We ran vdW-DF-C09 on AlIrNbLi (space group F-43m) (remark: without LO-TO splitting) and found that its top zone-centre optical mode is 463 cm⁻¹. We ran MEAM (force field) on Ni2Co7 (space group P-31m) and found that its lowest optical-branch frequency at the BZ center (negative for an imaginary mode) is 136.0 cm⁻¹.